Within DFT (r2SCAN), Ba$_{2}$Ir$_{2}$AlIn$_{7}$ (P2/m) is found to have a volume of 25.0 Å³/atom.

Au3GaSn (P21/m) was studied in DFT (r2SCAN), where its volume equals 20.3 Å³/atom.

Sc$_{4}$HfTi$_{3}$Ir$_{6}$ (Cm) was studied in PET-MAD-S 1.6 (machine-learned potential), where its volume equals 17.9 Å³/atom.

Within DFT-PBEsol, TlCdAsBr6 (P312) is found to have a volume of 33.1 Å³/atom.

Within DFT-PBEsol, Cu$_{2}$ZnHfS$_{4}$ (P$\bar{4}$2m) is found to have a volume of 19.2 Å³/atom.

SnGe$_{2}$Si$_{5}$ (I$\bar{4}$2m) was studied in DFT-PBEsol, where its volume equals 22.3 Å³/atom.

Mg5Se4Te (I4/m) was studied in DFT-PBEsol, where its volume equals 21.3 Å³/atom.

Within PET-OMat-S (machine-learned potential), Sn2Si4GeC (Pm) is found to have a volume of 21.3 Å³/atom.

HfZrSi$_{2}$Se$_{8}$ (I$\bar{4}$) was studied in DFT-PBEsol, where its volume equals 21.5 Å³/atom.

zircon-type scandium arsenate was studied in DFT (r2SCAN), where its volume equals 11.6 Å³/atom.

Within DFT-PBEsol, MgHg$_{3}$SeTe$_{3}$ (Pmm2) is found to have a volume of 32.5 Å³/atom.

Mn2FeCo (Cm) was studied in MACE-MPA-0 (machine-learned potential), where its volume equals 10.5 Å³/atom.